First-principles data

Task: estimate the PBE0-D3(BJ)//ωB97X-D3(BJ) result for the gas-phase dissociation iPrNH2 → NHiPr + H (parent molecule: isopropylamine) (remark: not checked against measurements).
Answer: bond dissociation energy at 0 K 4.09 eV

Task: estimate the r²SCAN result for near-interfacial V_O in an amorphous HfO2/In3GaZn2O8 bilayer, both layers amorphous (z = 0.5 Å into amorphous In3GaZn2O8, with z = 0 at interface 1) (remark: one site in one model; a metastable level in HSE06; the glass itself may hold the carrier; the same calculation in HSE06 missed its lab check).
Answer: +1/0 CTL referenced to the VBM of amorphous In3GaZn2O8 0.31 eV

Q: What does RPBE//r2SCAN+rVV10 give for the etch step (*Si)3Si• + CH2F2(g) → (*Si)3SiF + CH2F(g) (the dangling bond taking F from CH2F2) on slab of Si(111) whose top-layer atoms are each capped with one H (simulation box with 1.15 nm² in-plane area) (remark: r2SCAN+rVV10 missed its lab check on barriers; semilocal DFT tends to lower or remove radicals' barriers)?
A: The ΔE‡ relative to the adsorbed reactants is 0.88 eV, the transition state energy E_TS referenced to the free reactants is 0.97 eV, the reverse barrier from the adsorbed products is 1.38 eV and the largest forward energy span between any two states of the reaction profile, including desorption is 0.97 eV.

Task: estimate the transition-state theory on rev-vdW-DF2//r2SCAN+rVV10 result for the reaction ZrCl4 → ZrCl3* + Cl* at a full inhibitor layer of (dimethylamino)trimethylsilane (bound by SiMe3(NMe2) → SiC5H14N* + ½ H2; 2.0 per nm²) on bare W(110) (1.48 nm² cell, gas at 10 Pa) (remark: not checked against measurements; a higher saddle may lie on the way; an unconfirmed saddle; the inhibitors move aside, over an unknown barrier; with estimated vibrations).
Answer: Arrhenius activation energy at 250 °C, relative to the adsorbed state 0.28 eV, log k (base 10, k in s⁻¹) for the surface reaction from the adsorbed state at 250 °C 10.4, log10(k_rev/s⁻¹) at 250 °C 5.8 and log10 of the forward turnover frequency in s⁻¹ at 250 °C, neglecting the reverse reaction 4.2

Task: estimate the HSE result for La3Ni4Ga2 (C2/m, no. 12) (r²SCAN geometry, b < c < a setting).
Answer: v_F (Fermi-surface average) 3.86 ×10⁵ m/s

Task: estimate the r²SCAN result for wurtzite GaN with 8.33% Sc on the cation sublattice ((0001)-oriented film at -2% biaxial strain, single Ga44Sc4N48 special quasirandom structure) (remark: not checked against measurements).
Answer: clamped static relative permittivity perpendicular to the c axis 9.44 and static dielectric constant parallel to c at constant strain, ε_∥^S 10.80

Task: estimate the HSE result for an oxygen–zinc divacancy (VO–VZn) in InGaZnO4 (P2/m, no. 10) (cation-ordered supercell, global-minimum configuration found per charge state) (remark: not checked against measurements).
Answer: relaxation volume of the defect with charge +2, electron chemical potential at the VBM 3.4 Å³, defect relaxation volume in charge state +2 at E_F = E_CBM 10.8 Å³, strain derivative of the defect formation energy, dE_f/dε, for biaxial tension in the (001) plane, q = +2, E_F at the VBM -49 meV/% and formation energy change per unit tensile strain under [100] uniaxial stress, q = +2, E_F at the valence band maximum -86 meV/%

Task: estimate the rev-vdW-DF2 result for Hf(NMe2)4 adsorbed on bare Pt(111) (coverage 0.94 per nm², intact).
Answer: shortest bond length between an Hf atom of the adsorbate and an Pt atom of the surface 2.82 Å

Q: What does HSE06-D3(BJ)//r2SCAN+rVV10 give for tricarbonyl(trimethylenemethane)ruthenium adsorbed on a full inhibitor layer of butylamine (bound by BuNH2 → C4H11N*; 1.7 per nm²) on NH2/NH-terminated amorphous Si3N4 (4.3 NH2/nm², 4.3 NH/nm²) (1.16 nm² of surface per supercell) (remark: not checked against measurements; one patch of a glass that a learned potential made; the reference layer relaxed to a lower form; the slab has a lower form)?
A: The molecular adsorption energy, E(surface + molecule) − E(surface) − E(molecule) is -0.79 eV.

Q: What does optB88-vdW//rev-vdW-DF2 give for V6Si5 (Ibam, no. 72)?
A: The Δ_fH at T = 298 K within the harmonic approximation is -0.437 eV atom⁻¹.

Q: What does r2SCAN+rVV10 give for Si0.5Ge0.5(100)-(2×1) bearing one H on each dimer atom, following adsorption of 0.8 HF per square nanometre (periodic surface cell, 1.23 nm² in area) (remark: a rebuilt layer, which a real surface needn't reach; one random arrangement of the alloy)?
A: The mean Bader charge before modification of surface Ge bonded to 1 H of the added atoms is 0.14 e, the Q_Bader (mean, after modification) of surface Ge bonded to 1 added H is 0.51 e, the mean length of the intact back bonds to Ge, Si before the modification (surface Ge bonded to 1 H of the added atoms) is 2.421 Å and the mean length of the intact back bonds to Ge, Si after the modification (surface Ge bonded to 1 H of the added atoms) is 2.408 Å.

Q: What does LAK on r2SCAN geometries give for an O atom (bonded to 1 In and 3 Zn at 1.93 to 2.16 Å) in amorphous In-Ga-Zn oxide (In:Ga:Zn = 1:1:4) (defect-free, quenched sample 2) (remark: such values missed their lab check; a learned potential made the glass)?
A: The ¹⁷O quadrupolar coupling constant C_Q is -1.93 MHz.